- theta-Al2O3, complex formed by substitutional nitrogen on the oxygen site and an aluminum vacancy, charge +1, spin 1/2, on the Al site with 4 O at a mean 1.77 Å and the O site with 3 Al at a mean 1.83 Å, about C1 symmetry, nucleus: Al with 6 O at 1.83 to 2.00 Å, 2.7 Å from the atom with the most spin: DD-PBE0 on HSE06 geometries (remark: the isotropic part lacks core polarization) isotropic ²⁷Al hyperfine coupling a 33.4 MHz, axial ²⁷Al hyperfine coupling b (A∥ = a + 2b) 3.71 MHz
- AlN, complex formed by substitutional gallium on the aluminum site and a nitrogen vacancy, charge 0, spin 1/2, about C1 symmetry, nucleus: Al with 3 N at 1.87 to 1.90 Å, 3.13 Å from the atom with the most spin: r2SCAN on HSE06 geometries (remark: the isotropic part lacks core polarization) isotropic ²⁷Al hyperfine coupling a 141 MHz, axial ²⁷Al hyperfine coupling b (A∥ = a + 2b) 12.5 MHz